Computed values

Compound & Symmetry & System & Functional & Result \\
\hline
In3Te2 & R-3m & - & DFT (r2SCAN) & net spin moment 0.0 μ_B/atom \\
TiNiPt6 & P4/mmm & (201) surface & DFT (r2SCAN) & surface energy γ 1.9 J/m² \\